Simulation summary

* Al1 B1 Cu2 S4 [C2]: PET-OMAD-S (machine-learned potential) mean atomic volume 15.8 Å3/atom
* Te (tellurium) [P3121], substitutional Ca (Ca_Te), 11.1% Ca doping: r2SCAN cell length c 5.774 Å, average of the 2 shortest interatomic distances from the doping site 3.165 Å, per-atom volume change ΔV/V0 -2.360 %